* an O vacancy with added NH near the interface of amorphous HfO2 on monolayer WS2, 1.1 Å into the amorphous HfO2 from interface 1: TASK (remark: one site in one model; a metastable level in HSE06; the glass itself may hold the carrier; the same calculation in HSE06 missed its lab check) transition level above valence band of monolayer WS2 (+1/0) 0.30 eV